DFT results

Formula & Symmetry & Case & Functional & Remark & Result \\
\hline
ZrNb$_3$Si$_4$ & Pm & at 2 GPa & GGA-PBE & - & volume 15.9 Å³ per atom \\
BiSbTe$_3$ & R3m & - & GW (G0W0 from PBE) & doubtful: the k-mesh, or the interpolation on it, may be too coarse & calculated band gap 0.27 eV \\
Mg2TlGa & F-43m & - & PBEsol+D3(BJ)-ATM & - & density of states within about 0.2 eV of the Fermi level 0.377 states/eV per atom \\
Pd$_6$GaAl & P4/mmm & at 1.5 GPa & GGA-PBE & - & calculated band gap 0.00 eV \\
MnTiO$_2$Br$_2$ & Pmm2 & +2% biaxial strain in the (001) plane & vdW-DF & - & net magnetic moment 0.83 μB per atom \\
HfZrSn$_2$Te$_8$ & - & sheet & rSCAN & - & density of states within about 0.2 eV of the Fermi level 0.269 states/eV per atom \\
Ta$_2$W$_3$MoN$_6$ & P3m1 & +3% biaxial strain in the (11-20) plane & r²SCAN+rVV10 & - & density of states within about 0.4 eV of the Fermi level 0.584 states/eV per atom \\
SrFe$_2$P$_4$O$_{14}$ & P$\bar{1}$ & +3% biaxial strain in the (001) plane, other dimensions held & vdW-DF-cx & not the ground state & net magnetic moment 0.48 μB per atom \\
CoFe & Cm & +2.4% uniaxial strain along [100] & MACE-MPA-0 (machine-learned potential) & - & energy relative to the unstrained cell 3.214 meV/atom; uniaxial stress, positive in tension 3.652 GPa \\
Rb$_3$ZnCl$_5$ & I4/mcm & - & DFT-LDA & - & mean electron effective mass 0.39 electron masses \\
In3BP4 & P-43m & at 1.5 GPa & GGA-PBEsol & - & calculated band gap 0.46 eV \\
Sr3LaSi8 & R32 & - & GGA-PBE & - & density of states within about 0.4 eV of the Fermi level 0.359 states/eV per atom \\